## a-Si3N4 with 4.3 NH2/nm² and 4.3 NH/nm², reaction N-H* + Ru(EtCp)2 → N-Ru(EtCp)* + EtCpH (Ru(EtCp)2 = bis(ethylcyclopentadienyl)ruthenium) at a full inhibitor layer of 2,2,6,6-tetramethyl-3,5-heptanedione (enol) (bound by Hthd + NH2* → C11H19O2* + NH3; 1.7 per nm²), less one molecule per cell,, 1.16 nm² cell, gas at 10 Pa
transition-state theory on optB88-vdW//r2SCAN+rVV10 results
remark: not checked against measurements; crowded by its periodic images; its edge-sharing tetrahedra may be unusually reactive; one patch of a glass that a learned potential made; the reference layer relaxed to a lower form; the slab has a lower form; with estimated vibrations
Arrhenius activation energy of the reaction from the adsorbed state (250 °C): 2.30 eV
log10 of the rate constant of the reaction from the adsorbed state in s⁻¹ (250 °C): -9.3
log10 of the forward rate per site in s⁻¹, ignoring the reverse reaction (250 °C): -11.5

## hydroxylated monoclinic ZrO2 (-111) surface with a bridging OH density of 4.5 nm⁻², reaction O-H* + Ru(EtCp)2 → O-Ru(EtCp)* + EtCpH (Ru(EtCp)2 = bis(ethylcyclopentadienyl)ruthenium) at a full inhibitor layer of (dimethylamino)trimethylsilane (bound by SiMe3(NMe2) + H* → SiC3H9* + C2H7N; 3.0 per nm²), 1.33 nm² cell, gas at 10 Pa
transition-state theory on HSE06-D3(BJ)//r2SCAN+rVV10 results
remark: not checked against measurements; from a constrained structure, not a true saddle; with estimated vibrations
Arrhenius activation energy of the reaction from the adsorbed state (250 °C): 6.16 eV
log10 of the rate constant of the reaction from the adsorbed state in s⁻¹ (250 °C): -46.9
log10 of the reaction probability per collision (250 °C): -59.9

## amorphous HfO2 with 6.7 OH per 100 Å² of surface, reaction [C2H3O2]* + Ru(tmm)(CO)3 → [C2H3O2]Ru(tmm)(CO)2* + CO (Ru(tmm)(CO)3 = tricarbonyl(trimethylenemethane)ruthenium) at a full inhibitor layer of acetic acid (bound by AcOH + OH* → C2H3O2* + H2O; 6.7 per nm²), less one molecule per cell,, 1.19 nm² cell, gas at 10 Pa
transition-state theory on HSE06-D3(BJ)//r2SCAN+rVV10 results
remark: not checked against measurements; an unconfirmed saddle; one patch of a glass that a learned potential made; with estimated vibrations
Arrhenius activation energy of the reaction from the adsorbed state (250 °C): 1.74 eV
log10 of the rate constant of the reaction from the adsorbed state in s⁻¹ (250 °C): -3.5
log10 of the reverse rate constant in s⁻¹ (250 °C): 5.8
log10 of the reaction probability per collision (250 °C): -16.8

## bare ruthenium(0001), reaction Ru(EtCp)2 → C14H17Ru* + H* (by C-H scission; Ru(EtCp)2 = bis(ethylcyclopentadienyl)ruthenium) at a full inhibitor layer of 1-hexyne (bound by BuCCH → C6H9* + ½ H2; 6.3 per nm²), 1.57 nm² cell, gas at 10 Pa
transition-state theory on optB88-vdW//r2SCAN+rVV10 results
remark: not checked against measurements; a surface atom is drawn up, over an unknown barrier; from a constrained structure, not a true saddle; with estimated vibrations
Arrhenius activation energy of the reaction from the adsorbed state (250 °C): 5.06 eV
log10 of the rate constant of the reaction from the adsorbed state in s⁻¹ (250 °C): -35.9
log10 of the reaction probability per collision (250 °C): -47.7

## amorphous TiO2 with 4.1 OH per nm², reaction O-H* + MoCl5 → O-MoCl4* + HCl at a full inhibitor layer of trimethoxy(propyl)silane (bound by Si(nPr)(OMe)3 + H* → SiC5H13O2* + CH4O; 2.0 per nm²), 1.46 nm² cell, gas at 10 Pa
transition-state theory on HSE06-D3(BJ)//r2SCAN+rVV10 results
remark: not checked against measurements; from a constrained structure, not a true saddle; one patch of a glass that a learned potential made; with estimated vibrations
Arrhenius activation energy of the reaction from the adsorbed state (400 °C): 0.81 eV
log10 of the rate constant of the reaction from the adsorbed state in s⁻¹ (400 °C): 5.2
log10 of the reaction probability per collision (400 °C): -6.0

## methylated amorphous SiO2 (a model of SiOCH), with 2.8 Si-CH3 and 1.4 OH per nm², carrying the product of O-H* + RuCpEt(CO)2 → O-RuEt(CO)2* + CpH, reaction RuEt(CO)2* + H2 → RuH(CO)2* + C2H6, 1.45 nm² cell, gas at 10 Pa
transition-state theory on rev-vdW-DF2//r2SCAN+rVV10 results
remark: not checked against measurements; one patch of a glass that a learned potential made; the adsorbed molecule has a nearly broken bond; the slab may have a lower form
Arrhenius activation energy of the reaction from the adsorbed state (250 °C): 0.05 eV
log10 of the rate constant of the reaction from the adsorbed state in s⁻¹ (250 °C): 12.0

## bare tungsten(110), reaction Ru(EtCp)2 → C14H17Ru* + H* (by C-H scission; Ru(EtCp)2 = bis(ethylcyclopentadienyl)ruthenium) at a full inhibitor layer of butylphosphonic acid (bound by BuPO3H2 → PC4H10O3* + ½ H2; 5.4 per nm²), 1.48 nm² cell, gas at 10 Pa
transition-state theory on rev-vdW-DF2//r2SCAN+rVV10 results
remark: not checked against measurements; a structure isn't fully relaxed; from a constrained structure, not a true saddle; the inhibitors move aside, over an unknown barrier; with estimated vibrations
Arrhenius activation energy of the reaction from the adsorbed state (250 °C): 6.17 eV
log10 of the rate constant of the reaction from the adsorbed state in s⁻¹ (250 °C): -46.8
log10 of the reaction probability per collision (250 °C): -61.4

## (2×1)-O/Mo(110) with 1/2 ML of O at 3-fold sites, reaction SiMe3(NMe2) → C5H14NSi* + H* (by C-H scission, on the surface's metal atoms; SiMe3(NMe2) = (dimethylamino)trimethylsilane), 1.12 nm² cell, gas at 10 Pa
transition-state theory on optB88-vdW//r2SCAN+rVV10 results
remark: r2SCAN+rVV10 missed its lab check on sticking probabilities
Arrhenius activation energy of the reaction from the adsorbed state (250 °C): 0.27 eV
log10 of the rate constant of the reaction from the adsorbed state in s⁻¹ (250 °C): 12.2
log10 of the reverse rate constant in s⁻¹ (250 °C): 12.5
log10 of the reaction probability per collision (250 °C): -0.1

## amorphous Al2O3 with 7.2 OH per nm², reaction [C6H6N]* + Mo(MeCp)(CO)2(NO) → [C6H6N]Mo(MeCp)(CO)(NO)* + CO (Mo(MeCp)(CO)2(NO) = dicarbonyl(methylcyclopentadienyl)(nitrosyl)molybdenum) at a full inhibitor layer of aniline (bound by aniline + OH* → C6H6N* + H2O; 4.5 per nm²), 1.11 nm² cell, gas at 10 Pa
transition-state theory on rev-vdW-DF2//r2SCAN+rVV10 results
remark: not checked against measurements; from a constrained structure, not a true saddle; one patch of a glass that a learned potential made; the slab has a lower form; with estimated vibrations
Arrhenius activation energy of the reaction from the adsorbed state (250 °C): 4.91 eV
log10 of the rate constant of the reaction from the adsorbed state in s⁻¹ (250 °C): -36.0
log10 of the reaction probability per collision (250 °C): -49.9

## native cobalt oxide, modelled as wurtzite CoO(0001) with 5.7 bridging OH/nm², reaction HfCl4 → HfCl3* + Cl* at a full inhibitor layer of aniline (bound by aniline + OH* → C6H6N* + H2O; 3.6 per nm²), 1.40 nm² cell, gas at 10 Pa
transition-state theory on optB88-vdW//r2SCAN+rVV10 results
remark: not checked against measurements; from a constrained structure, not a true saddle; the constraint may raise the top; this method nearly closes the oxide's gap; with estimated vibrations
Arrhenius activation energy of the reaction from the adsorbed state (250 °C): 0.55 eV
log10 of the rate constant of the reaction from the adsorbed state in s⁻¹ (250 °C): 7.8
log10 of the reaction probability per collision (250 °C): 0.0

## bare copper(111), reaction Ru(EtCp)(NC4H4) → C11H12NRu* + H* (by C-H scission; Ru(EtCp)(NC4H4) = (ethylcyclopentadienyl)(pyrrolyl)ruthenium), 0.88 nm² cell, gas at 10 Pa
transition-state theory on r2SCAN+rVV10 results
remark: this method missed its lab check on sticking probabilities; a lower, reacted state exists; crowded by its periodic images; with estimated vibrations
Arrhenius activation energy of the reaction from the adsorbed state (250 °C): 1.38 eV
log10 of the prefactor of the reaction from the adsorbed state in s⁻¹ (250 °C): 13.7
log10 of the rate constant of the reaction from the adsorbed state in s⁻¹ (250 °C): 0.5
log10 of the reverse rate constant in s⁻¹ (250 °C): 0.4
log10 of the reaction probability per collision (250 °C): -3.0

## amorphous Ta2O5 with 4.7 OH per 100 Å² of surface, reaction [C4H9S]* + MoO2Cl2 → Cl* + [C4H9S]MoO2Cl at a full inhibitor layer of butanethiol (bound by BuSH + OH* → C4H9S* + H2O; 3.1 per nm²), 1.27 nm² cell, gas at 10 Pa
transition-state theory on r2SCAN+rVV10 results
remark: not checked against measurements; an unconfirmed saddle; one patch of a glass that a learned potential made; the slab has a lower form; with estimated vibrations
Arrhenius activation energy of the reaction from the adsorbed state (400 °C): 0.55 eV
log10 of the prefactor of the reaction from the adsorbed state in s⁻¹ (400 °C): 13.2
log10 of the rate constant of the reaction from the adsorbed state in s⁻¹ (400 °C): 9.1
log10 of the reverse rate constant in s⁻¹ (400 °C): 7.7
log10 of the reaction probability per collision (400 °C): -2.5

## bare TiN(100) surface, reaction [C4H4N]* + MoO2Cl2 → Cl* + [C4H4N]MoO2Cl* at a full inhibitor layer of pyrrole (bound by pyrrole → C4H4N* + ½ H2; 3.9 per nm²), 1.78 nm² cell, gas at 10 Pa
transition-state theory on optB88-vdW//r2SCAN+rVV10 results
remark: not checked against measurements; its electronic state is in doubt; other bonds change too; with estimated vibrations
Arrhenius activation energy of the reaction from the adsorbed state (400 °C): 0.71 eV
log10 of the rate constant of the reaction from the adsorbed state in s⁻¹ (400 °C): 7.9
log10 of the reverse rate constant in s⁻¹ (400 °C): 9.7
log10 of the forward rate per site in s⁻¹, ignoring the reverse reaction (400 °C): 4.2

## hydroxylated rutile SnO2(110), with 4.7 terminal OH and 4.7 bridging OH per nm², reaction O-H* + SiMe3(NMe2) → O-SiMe3* + HNMe2 (SiMe3(NMe2) = (dimethylamino)trimethylsilane), 1.29 nm² cell, gas at 10 Pa
transition-state theory on rev-vdW-DF2//r2SCAN+rVV10 results
remark: this method missed its lab check on sticking probabilities; a lower path may exist; a lower, reacted state exists; sensitive to the slab's thickness
Arrhenius activation energy of the reaction from the adsorbed state (250 °C): 0.85 eV
log10 of the rate constant of the reaction from the adsorbed state in s⁻¹ (250 °C): 3.1
log10 of the reverse rate constant in s⁻¹ (250 °C): 2.6
log10 of the reaction probability per collision (250 °C): -8.7

## Si(100) (2×1) reconstructed surface with every dimer atom capped by one H, reaction Ru(cymene)(chd) → Ru(cymene)* + chd (Ru(cymene)(chd) = (1,3-cyclohexadiene)(p-cymene)ruthenium), 1.18 nm² cell, gas at 10 Pa
transition-state theory on rev-vdW-DF2//r2SCAN+rVV10 results
remark: this method missed its lab check on sticking probabilities; a lower path may exist; crowded by its periodic images
Arrhenius activation energy of the reaction from the adsorbed state (250 °C): 1.41 eV
log10 of the rate constant of the reaction from the adsorbed state in s⁻¹ (250 °C): -0.6
log10 of the reaction probability per collision (250 °C): -12.7

## bare RuO2(110) surface, reaction aniline → C6H6N* + H* (by C-H scission), 1.18 nm² cell, gas at 10 Pa
transition-state theory on r2SCAN+rVV10 results
remark: this method missed its lab check on sticking probabilities; r2SCAN+rVV10's magnetism here may be an artefact; with estimated vibrations
Arrhenius activation energy of the reaction from the adsorbed state (250 °C): 0.56 eV
log10 of the prefactor of the reaction from the adsorbed state in s⁻¹ (250 °C): 12.8
log10 of the rate constant of the reaction from the adsorbed state in s⁻¹ (250 °C): 7.4
log10 of the reverse rate constant in s⁻¹ (250 °C): 6.8
log10 of the forward rate per site in s⁻¹, ignoring the reverse reaction (250 °C): 4.4